Calculated properties

Within DFT (r2SCAN), InSb [Pmna] (-1.5% uniaxial strain along [001]) is found to have a longest distance from Sb to its first shell of neighbours of 3.157 Å and a mean transverse strain of 0.502 %.